First-principles data

Formula & Symmetry & System & Method & Remark & Result \\
\hline
hydroxylated α-quartz SiO$_2$(0001) with 9.7 geminal Si–OH per nm² & - & band of the O-H stretch of hydrogen-bonded OH bonded to Si (the lower in wavenumber of 2 such; 4 modes per cell) at the reacting site before the step O-H* + HfCl4 → O-HfCl3* + HCl, 1.4 nm² supercell & r²SCAN+rVV10 & not checked against measurements & infrared intensity (per cell, field normal to the surface) 24 km/mol \\
CO* → C* + O* on Si-terminated NiSi$_2$(111) with 15.6 Si/nm² preadsorbed & - & 1.15 nm² surface supercell & rev-vdW-DF2 & this method missed its lab check on clean surfaces' barriers; the surface itself rearranges; an adsorbed state may be short-lived; the barrier may be too high, as the path starts above the reactants' lowest state & reverse activation barrier from the separately adsorbed products 1.19 eV \\
C-type Sc$_2$O$_3$ & - & point defect $\mathrm{Ru_{Sc}}$, substitutional site 8a, coordination number 6 with O ligands, mean bond length at the site 2.12 Å & DD-RSH-CAM & a charge may not be stable; a further charge may be stable & lowest stable charge -5 e \\
H/Si$_{0.5}$Ge$_{0.5}$(100)-(2×1) at a coverage of one H on each dimer atom & - & etch step (*Ge)(*Si)GeF2 + HF(g) + H2O(g) → (*Ge)GeF3 + *SiH + H2O(g) (HF breaking the Ge-Si back bond, with H2O as the proton's relay; once the site has reacted with 1 HF), reactive Ge, pre-reaction bond lengths F 1.75, F 1.77, Si 2.39, Ge 2.43 Å, 2.39 Å bond broken, 1.22 nm² supercell & transition-state theory on HSE06-D3(BJ)//r²SCAN+rVV10 with a ωB97M-V cluster correction & r2SCAN+rVV10 missed its lab check on barriers; a lower path may exist; one random arrangement of the alloy & log10 of the rate constant of crossing the barrier in s⁻¹ (from the adsorbed state, 25 °C) -24.3; log10 of the rate constant of crossing the barrier in s⁻¹ (from the adsorbed state, 250 °C) -9.1; log10 of the rate constant of crossing the barrier in s⁻¹ (from the adsorbed state, 600 °C) -1.0 \\
outward hopping of H at the Sc termination of ScSi(010) & - & c < a < b setting, H overlayer of 10.3 nm⁻² (6/cell), least-bound adatom moving from its lowest-energy site at 2.15–4.3 Å depth to its lowest-energy site at ≤ 2.15 Å, the rest remaining on the surface & rev-vdW-DF2 & not checked against measurements & overall barrier (without zero-point energy) 0.84 eV; zero-point correction to the barrier 0.02 eV; rate prefactor (300 °C) 8.5e+12 s⁻¹ \\
bare monoclinic HfO2(001) & - & Ge atom (bonded to 4 H) of intact adsorbed GeH4, coverage 0.95 per nm² & r²SCAN ΔSCF on r²SCAN+rVV10 geometries & not checked against measurements; the surface is metastable, as it has a lower form; a 3p hole stands in for the 3d one; at best metastable, as a reacted form is lower & core-level Ge 3d5/2 binding-energy shift (relative to Ge bonded to 4 H in gaseous GeH4) -0.16 eV; initial-state part of the Ge 3d5/2 shift (relative to Ge bonded to 4 H in gaseous GeH4) 1.31 eV; final-state (screening) part of the Ge 3d5/2 shift (relative to Ge bonded to 4 H in gaseous GeH4) -1.47 eV \\
3C-SiC & F$\bar{4}$3m & point defect $\mathrm{Pt_{i}}$, in the q = +2 charge state & GGA-PBEsol & from a small supercell, whose images affect the defect strongly & on-site force constant of Pt (softest direction) 15.2 eV/Å²; on-site force constant of Pt (intermediate direction) 30.5 eV/Å²; on-site force constant of Pt (stiffest direction) 38.3 eV/Å² \\
Ta$_5$N$_6$ & P6$_3$/mcm & point defect $\mathrm{Sn_{N}}$ & RPBE on r²SCAN geometries & not checked against measurements & solution energy (against bulk Sn and N2) 6.30 eV \\
H-terminated Si(110) (apart from the reaction site) & - & band of the Si-C stretch of CH3 bonded to Si (mixed with the wag of SiH2 bonded to C and Ge; one mode per cell) at the reacting site after the step SiH3CH3(g) → SiH2CH3* + H* (at two bonded surface atoms (bare Ge and bare Ge)), 1.3 nm² supercell & GGA-PBEsol & the product may have lower forms & mean length of the stretching bonds 1.876 Å \\
inward diffusion of S at the stepped Ir(211) surface & - & 1.4 S atoms/nm², from its most stable site on the surface to that up to 2.15 Å deep & BEEF-vdW on rescaled rev-vdW-DF2 geometries & not checked against measurements; the saddle leads to a state with a displaced host atom & overall barrier (without zero-point energy) 4.11 eV \\
a single Mg adatom at an A step (with a square microfacet) of Hf(0001) & - & - & transition-state theory on PBEsol & the same calculation in r2SCAN+rVV10 missed its lab check on barriers; the prefactor is assumed, and may be tenfold off & rate per path of descending the step by exchange (25 °C) 2.1e-06 s⁻¹; rate per path of descending the step by exchange (100 °C) 0.0091 s⁻¹; rate per path of descending the step by exchange (250 °C) 130 s⁻¹; rate per path of descending the step by exchange (400 °C) 26000 s⁻¹ \\
aqueous reaction in which H$_2$O$_2$ combined with HF oxidizes the silicon–silicon bond of SiH(OH)$_2$-SiH$_3$ (a molecular model of silicon) & - & 3 more explicit waters, c(etchant) = 1 mol/L, etchant preassembled, oxidation in multiple steps & DLPNO-CCSD(T)/CBS//B3LYP-D4 plus ωB97M-V/SMD solvation & this method missed its lab check; in ωB97M-V/SMD it lies below a neighboring minimum, so is no barrier from that side & Gibbs energy of the first transition state relative to the separated reactants (Si-O forms and H transfer, 25 °C) 61.0 kJ/mol \\
HF-adsorbed fluorinated w-ZnO(10$\bar{1}$0) (rearranged, with surface F, 1.5 HF/nm²) & - & surface unit cell of 1.34 nm² & r²SCAN+rVV10 & a rebuilt layer, which a real surface needn't reach & mean Bader charge before the modification (lifted surface O bonded to 2 H of the added atoms) -1.28 e; mean Bader charge after the modification (lifted surface O bonded to 2 H of the added atoms) -1.25 e; mean length of the intact back bonds to Zn before the modification (lifted surface O bonded to 2 H of the added atoms) 1.995 Å; mean length of the intact back bonds to Zn after the modification (lifted surface O bonded to 2 H of the added atoms) 2.210 Å \\
Te-I & - & point defect $\mathrm{B_{Te}}$ & DD-RSH-CAM & an unsure finite-size correction; spin-orbit coupling matters here, and is left out; a charge may not be stable; this method missed its lab check & transition level below conduction band (-1/-3) 0.13 eV \\
4-layer GaSe in the AbbA-BaaB-AccA-CaaC stacking order & - & site letters run upward through the stack, cations lowercase and anions uppercase & DFT-LDA & not checked against measurements & mean electrostatic potential at layer 2's atoms minus layer 1's (from the bottom) 11.3 mV; mean electrostatic potential at layer 3's atoms minus layer 2's (from the bottom) -32.3 mV; mean electrostatic potential at layer 4's atoms minus layer 3's (from the bottom) -9.3 mV \\
amorphous Ga-Zn mixed oxide with a molar Ga-to-Zn ratio of 1:5 & - & O atom (bonded to 2 Ga and 1 Zn; 2.76 Å from the defect) at interstitial H (charge -1; as a hydroxyl; nearest metals Ga at 2.3 Å, Zn at 2.6 Å, Zn at 2.7 Å, Ga at 2.7 Å and Ga at 3.4 Å) & r2SCAN meta-GGA & such values missed their lab check; a learned potential made the glass; metals trap two of the electrons, and in HSE06 such forms are almost never as stable as charge +1 & quadrupole coupling C_Q of ¹⁷O 5.58 MHz; field-gradient asymmetry η 0.72 \\
C on O's site near the interface of amorphous Al2O3 on β-Ga2O3(-201) & - & 3.4 Å into the β-Ga2O3 from interface 1 & HSE06 hybrid DFT & one site in one model; shallow levels aren't counted; includes a wider rearrangement of the stack; a more oxidized form may be more stable; its depth differs with its charge & stable charge with the Fermi level at the VBM of β-Ga2O3 4 e; stable charge with the Fermi level at the CBM of β-Ga2O3 -2 e \\
amorphous In-Ga-Zn oxide (In:Ga:Zn = 3:1:2) & - & O atom (bonded to 1 In and 3 Zn; 3.30 Å from the defect) at an O vacancy with one H 4.4 Å away (charge -1; as H on metal; the missing O was bonded to 3 In; the metals nearest to the vacant site are In at 1.5 Å, In at 2.2 Å, Ga at 2.5 Å, In at 2.7 Å and In at 3.5 Å) & r2SCAN meta-GGA & such values missed their lab check; a learned potential made the glass; it may ionize in a larger cell; metals trap two of the electrons, and in HSE06 such forms are almost never as stable as charge +1; includes a lasting rearrangement of the glass & quadrupole coupling C_Q of ¹⁷O 2.15 MHz; field-gradient asymmetry η 0.36 \\
clean NiO(100) & - & reaction NiCl2(PMe3)2* + 2 H* (on O) → Ni vacancy holding 2 H + NiCl2(PMe3)2(g) at a top Ni atom (originally bonded to 5 O), surface unit cell of 1.38 nm² & HSE06-D3(BJ)//r²SCAN+rVV10 & not checked against measurements; another spin state is close in energy & desorption energy of the etch product 2.54 eV \\
GaN & - & $\mathrm{Be_{Ga}}$–$\mathrm{Al_{Ga}}$ complex, charge -1, atom: N with 1 Be at 1.85 Å, 1 Al at 1.88 Å and 2 Ga at 1.93 Å, 1.9 Å from the defect & r²SCAN ΔSCF & such values missed their lab check & core-level N 1s binding-energy shift (relative to the perfect crystal) -0.94 eV; initial-state part of the N 1s shift (relative to the perfect crystal) -1.12 eV; final-state (screening) part of the N 1s shift (relative to the perfect crystal) 0.18 eV \\
m-ZrO$_2$ & - & $\mathrm{N_{O}}$–$\mathrm{Ga_{Zr}}$ complex, charge +1, spin 1/2, on the O site with 3 Zr at a mean 2.09 Å, about C1 symmetry, nucleus: Zr with 6 O at 2.03 to 2.30 Å and 1 N at 2.23 Å, 2.23 Å from the atom with the most spin & HSE06 hybrid DFT & this charge is never the stable one; the isotropic part is numerically unsure by about 3 MHz; the isotropic part lacks core polarization & isotropic ⁹¹Zr hyperfine coupling a 7.68 MHz \\
amorphous GeS2 & - & one NH3 molecule, at one cell's lowest site, centred 1.3 Å from the nearest atom of the undisturbed glass, closest contact N to Ge 1.98 Å, at rest & r²SCAN+rVV10 & a learned potential made the glass & Bader charge of the molecule 0.14 e; longest bond length in the molecule 1.048 Å; largest displacement of an atom of the glass 0.90 Å; strain energy of the glass 1.29 eV; strain energy that stays once the gas is removed 0.82 eV \\
interstitial H near the Ge(001)/SiO$_2$ interface & - & 2.4 Å from interface 2 in a-SiO$_2$, bonded to 1 O for q = +1 and to 1 H for q = -1 & HSE06 hybrid DFT & one site in one model; the defect moves or rebonds away from this site; its depth differs with its charge; this method missed its lab check; includes rebonding & mass-weighted displacement ΔQ between the charge states (+1/-1) 9.1 amu^½ Å \\
gaseous WO2(OH) & - & name: hydroxodioxotungsten & binary-encounter-Bethe (BEB) theory on G0W0 levels//ωB97X-D3(BJ) & not checked against measurements & electron-impact ionization rate coefficient (Maxwellian electrons, kT = 2 eV) 1.6e-16 m³/s; electron-impact ionization rate coefficient (Maxwellian electrons, kT = 3 eV) 1.5e-15 m³/s; electron-impact ionization rate coefficient (Maxwellian electrons, kT = 5 eV) 1.1e-14 m³/s; electron-impact ionization rate coefficient (Maxwellian electrons, kT = 10 eV) 6e-14 m³/s \\
a-In–Ga–Zn–O with cation ratio In:Ga:Zn = 1:3:6 & - & O atom (bonded to 3 Zn; 2.77 Å from the defect) at an O vacancy holding one H (charge -1; as H on metal; the missing O was bonded to 1 Ga and 3 Zn; nearest metals Zn at 1.5 Å, Ga at 1.7 Å, Zn at 2.0 Å, Zn at 2.3 Å and Ga at 3.5 Å) & r2SCAN meta-GGA & such values missed their lab check; a learned potential made the glass; metals trap two of the electrons, and in HSE06 such forms are almost never as stable as charge +1 & quadrupole coupling C_Q of ¹⁷O 4.48 MHz; field-gradient asymmetry η 0.15 \\
reaction Ni(CH2CHCH2)(Cp)* → Ni(cyclo[CCHCHCHCH])(CH2CHCH2)* + H* on Ni/Si-terminated NiSi(010) (axes b < a < c) & - & - & harmonic transition-state theory on r²SCAN+rVV10//rev-vdW-DF2 & the same calculation in rev-vdW-DF2 missed its lab check on barriers; an adsorbate's ring lies on the surface, and has nearly left its metal; the barrier may be far too high, as the path may not begin at the reactant's lowest pose & log10 of the backward rate constant in s⁻¹ (300 °C, per site at unit coverages) -5.0 \\
CH2 adsorbed on Ru/Si-terminated CsCl-type RuSi(110) precovered with 8.2 CH3 per nm² & - & 0.97 nm² surface supercell & rev-vdW-DF2 & the surface itself rearranges & net Bader charge on the adsorbate -0.96 e; work function change on adsorption -0.20 eV; highest harmonic wavenumber of the adsorbate 2944 cm-1 \\
HfO$_2$ layer on the (001) surface of silicon & - & Hf atom (bonded to 6 O at 2.06 to 2.42 Å; 2.1 Å from the defect's centre; 6.8 Å into the amorphous HfO2 from the interface) at an O vacancy (charge 0; 5.3 Å into the amorphous HfO2 from the interface) in a stack & r²SCAN ΔSCF on HSE06 geometries & atoms' shifts narrowly missed their lab check; one small model of the interface; the frozen core made Hf's shifts 21% too large in test molecules & core-level Hf 4f binding-energy shift (relative to the mean line inside the amorphous HfO2 without the defect) -0.60 eV \\
aqueous cleavage of the Si-O bond of SiF-O at a corner of the prism Si6O9, on the edge between its two triangles, whose other corners bear H (a cluster model of SiO2) by HF with H3O⁺ & - & associative reaction path, 1 M etchant as a preformed complex, 3 added explicit waters & r²SCAN-D4/SMD//B3LYP-D4 & this method missed its lab check & Gibbs energy barrier at 25 °C (largest rise from the reactants or any minimum reached first) 66.3 kJ/mol; log10 of the Eyring rate per bond in s⁻¹ (25 °C, 1 mol/L of preassociated etchant) 1.2 \\
a-In–Ga–Zn–O with cation ratio In:Ga:Zn = 1:1:4 & - & O atom (neighbours Ga at 1.91 Å (which has 4 O), Zn at 2.03 Å (4 O), Zn at 2.10 Å (4 O), Zn at 2.11 Å (4 O); 4.36 Å from the defect) at an O vacancy holding one H (charge 0; as H on metal; the missing O was bonded to 1 In and 2 Zn; nearest metals Zn at 1.6 Å, In at 2.1 Å, In at 2.5 Å, Ga at 3.0 Å and Zn at 3.0 Å) & LAK on r²SCAN geometries & a learned potential made the glass; this form is never the stable one in HSE06 & net s spin on the atom (in its PAW sphere) 0.005 electrons; net p spin on the atom (in its PAW sphere) 0.040 electrons \\
ferroelectric LiTaO3 & R3c & Br on O's site & HSE06 hybrid DFT & - & distance from the Br atom to its nearest neighbour, O (charge +5) 1.84 Å; displacement of the Br atom from the lattice site (charge +5) 1.75 Å; distance from the Br atom to its nearest neighbour, O (charge +3) 1.80 Å; displacement of the Br atom from the lattice site (charge +3) 0.78 Å; distance from the Br atom to its nearest neighbour, Li (charge +1) 2.25 Å; displacement of the Br atom from the lattice site (charge +1) 0.46 Å \\
Sb_1 on clean GaAs(110) & - & - & rev-vdW-DF2 & the same calculation in r2SCAN+rVV10 missed its lab check on barriers & hopping diffusion barrier in the easiest direction 0.334 eV; hopping diffusion barrier in the second easiest direction 1.210 eV \\